seligmannite PbCuAsS3
functional: r2SCAN shifted to the HSE06 gap
refractive index extrapolated to infinite wavelength: 2.81
ε∞: 7.90
real part of the complex refractive index at 589 nm: 3.18
long-wavelength Δn: 0.040
birefringence at 589 nm: 0.096
photon energy at which the direct absorption coefficient reaches 1 μm⁻¹: 2.21 eV

YMnFeGe2 in I-4m2
functional: r2SCAN meta-GGA
compression modulus: 97 GPa